First-principles data

r2SCAN meta-GGA gives a regular O atom (as a self-trapping site) near the interface of amorphous HfO2 on amorphous SiO2 (0.3 Å into the amorphous HfO2 from interface 1, at a site bonded to 1 Hf + 1 Si) (remark: one site in one model; shallow levels aren't counted) a thermodynamically stable charge state for all Fermi levels in the gap of amorphous HfO$_{2}$ of 0.00 e.